First-principles data

A neutral S vacancy (site 2 of 4) in AgPS4 (P-1) (36-atom cell) was studied in r²SCAN+D4, where its computed largest energy gap near the Fermi level equals 0.652 eV and its computed energy separation between the highest filled and lowest empty states equals 0.221 eV.
Within LAK, Na_{Nb} in C15 NbCr2 (Fd-3m) (on 1 of 8 sublattice sites) (remark: doubtful: it includes the strain energy of another functional's geometry) is found to have a substitution energy E_sub of 3.57 eV.
the Li2MgIn(110) surface (Fm-3m) (11.7 Å thick film) was studied in r²SCAN (remark: doubtful), where its density of electronic states g(E) within roughly 0.2 eV on either side of the Fermi level equals 0.338 states/eV per atom.
In_{Ge} (5-fold site) in LaCoGe3 (I4mm) (on 1 of 15 sublattice sites) was studied in SG4, where its density of electronic states g(E) within roughly 0.4 eV on either side of the Fermi level equals 0.409 states/eV per atom.
Within GGA-PBEsol, a neutral V vacancy (next to 2 C and 4 N) in Ti4V3C2N5 (P-1) (28-atom cell, from the pure elements) is found to have an E_form of 3.14 eV.
Neutral v_{Te} (site 6 of 6) in ordered Hg0.5Zn0.5Te (P1) (vs. pure elements, 24 atoms/cell) was studied in HSE06 (remark: doubtful: it includes the strain energy of another functional's geometry), where its E_form equals 1.51 eV.
Within GGA-PBEsol, layered hexagonal MgMoN2 is found to have an electron band mass of 0.59 m_e.
ZrNiIr (Imma) was studied in GGA-PBEsol, where its computed VBM–CBM gap equals 0.00 eV.